Calculations on the (100) face of Si₃CGe₂ (I4̄m2, No. 119) (slab thickness = 5.4 Å) with DFT-LDA yield a DOS near E_F (about ±0.2 eV) of 0.422 states/eV per atom. Calculations on the (100) face of Ni-Mn-Ga compound Ni₂MnGa (I4/mmm, No. 139) (slab thickness = 7.5 Å) with r2SCAN meta-GGA yield a DOS near E_F (about ±0.2 eV) of 0.557 states/eV per atom, a DOS spin polarization near E_F of -20.43 % and a largest atomic spin magnetic moment of 4.111 μ_B. Calculations on the (101̄0) face of Ag-Cu compound AgCu₂ (P3̄m1, No. 164) (slab thickness = 9.3 Å) with r2SCAN meta-GGA (remark: doubtful: the k-mesh, or the interpolation on it, may be too coarse) yield a DOS near E_F (about ±0.2 eV) of 0.319 states/eV per atom. With DFT-LDA, we obtain for the (001) face of ullmannite (nickel antimonide sulfide) (slab thickness = 5.9 Å) a DOS near E_F (about ±0.2 eV) of 0.639 states/eV per atom. With rev-vdW-DF2, we obtain for a two-dimensional crystal of ZnSiTe₃ (R3m, No. 160) (3L) a DOS near E_F (about ±0.2 eV) of 0.473 states/eV per atom. With PW91, we obtain for the (100) face of Ti-Cd compound TiCd (P4/nmm, No. 129) (slab thickness = 8.6 Å) a DOS near E_F (about ±0.2 eV) of 1.073 states/eV per atom. With r2SCAN meta-GGA, we obtain for ThRu2B2 (Fddd) a DOS near E_F (about ±0.2 eV) of 0.285 states/eV per atom. Calculations on ordered Zr₀.₅Ti₀.₅GeSi (C2, No. 5) with r2SCAN meta-GGA yield a DOS near E_F (about ±0.2 eV) of 0.334 states/eV per atom. With DFT (PBEsol), we obtain for the (100) face of Mg-Pb compound MgPb (Pmma, No. 51) (slab thickness = 13.3 Å) (remark: doubtful) a DOS near E_F (about ±0.2 eV) of 0.413 states/eV per atom. Calculations on the (010) surface of Nb2AsP (Imm2) (5.1 Å film) with rev-vdW-DF2 yield a DOS near E_F (about ±0.2 eV) of 0.965 states/eV per atom. Calculations on the Ni-Al compound NiAl₇ (P6̄m2, No. 187) with DFT (PBEsol) yield a DOS near E_F (about ±0.2 eV) of 0.396 states/eV per atom. Calculations on ordered Ta₀.₅Nb₀.₅C (P6̄m2, No. 187) with DFT (PBE) yield a DOS near E_F (about ±0.2 eV) of 0.798 states/eV per atom and an average electron speed at the Fermi level of 3.429 10⁵ m/s.